[AM05] SrAs2Se2S2 in P1, #1 (remark: doubtful: it includes the strain energy of another functional's geometry): ΔE_mix vs. P1 SrAs2S4 and P1 SrAs2Se4 = -4.130 meV/atom